Calculated properties

- orthorhombic BiHgO2I [Pnma, #62]: r2SCAN+rVV10 V/N 24.6 Å³ per atom
- cubic ArNi2F6 [Fd-3m, #227]: PBEsol, harmonic minimum PBEsol ω_opt at Γ (< 0 if imaginary) 74 cm⁻¹, PBEsol maximum zone-center phonon frequency without the nonanalytic term 554 cm⁻¹, minimum phonon wavenumber over wave vectors that double the unit cell (DFT-PBEsol, negative when imaginary) 54 cm⁻¹, largest imaginary phonon frequency from PBEsol (shown as negative, 0 if none) 0 cm⁻¹, maximum phonon frequency (PBEsol) 554 cm⁻¹, ⟨ω_ph⟩ from PBEsol 271 cm⁻¹